First-principles data

| Crystal | Symmetry | System | Method | Nucleus-to-nucleus film thickness excluding hydrogen atoms [Å] | Minimum interatomic distance excluding H atoms [Å] |
|---|---|---|---|---|---|
| (100) ordered Ge0.25Si0.75 surface | C2/m, No. 12 | 12.7 Å layer with hydrogen surface passivation | DFT (PBEsol) | 10.24 | 2.344 |
| (110) zinc-blende Si0.5Ge0.5 surface | - | 3.9 Å layer with hydrogen surface passivation | DFT (PBEsol) | 1.923 | 2.385 |
| (110) ordered Sn0.5Ge0.5 surface | F-43m, No. 216 | 4.4 Å layer with hydrogen surface passivation | DFT (PBE) | 2.125 | 2.642 |
| (110) Ge surface | Ia-3, No. 206 | 9.8 Å layer with hydrogen surface passivation | DFT (PBEsol) | 9.437 | 2.415 |
| hexagonal diamond Si | P63/mmc | (0001) surface, 12.6 Å film, hydrogen-capped | DFT (PBEsol) | 10.22 | 2.340 |
| SnSi | Pmma | (100) surface, 8.5 Å film, hydrogen-capped | DFT (PBEsol) | 6.655 | 2.353 |
| (010) SnGeSi surface | Cm, No. 8 | 6.3 Å layer with hydrogen surface passivation | DFT (PBE) | 4.223 | 2.356 |
| (111) diamond cubic Sn surface | - | 7.5 Å layer with hydrogen surface passivation | DFT (PBEsol) | 4.581 | 2.800 |
| (10-10) 2H-SiC surface | P63mc, No. 186 | 16.0 Å layer with hydrogen surface passivation | DFT (PBEsol) | 14.16 | 1.872 |
| (100) SnSi2Ge3 surface | I-4m2, No. 119 | 8.2 Å layer with hydrogen surface passivation | DFT (PBE) | 6.282 | 2.410 |
| Ge5Si | Imm2 | (100) surface, 8.1 Å film, hydrogen-capped | DFT (PBE) | 5.995 | 2.412 |
| diamond (C) | - | (111) surface, 4.1 Å layer with hydrogen surface passivation | r2SCAN meta-GGA | 2.530 | 1.534 |
| (100) ordered Ge0.75Si0.25 surface | P-4m2, No. 115 | 9.9 Å layer with hydrogen surface passivation | DFT (PBEsol) | 7.925 | 2.392 |
| (11-20) ordered Sn0.5Ge0.25Si0.25 surface | P3m1, No. 156 | 8.6 Å layer with hydrogen surface passivation | DFT (PBE) | 6.869 | 2.449 |